{"formula": "BiSbTe3", "sg": "P2/m", "case": "Mo_i defect, alloy with ordered site occupancies", "xc": "r2SCAN+rVV10", "nearest-neighbour distance d_NN of Mo (neighbour: Te), charge +3 [Å]": 2.80, "nearest-neighbour distance d_NN of Mo (neighbour: Sb), charge +1 [Å]": 2.69, "nearest-neighbour distance d_NN of Mo (neighbour: Sb), charge 0 [Å]": 2.62}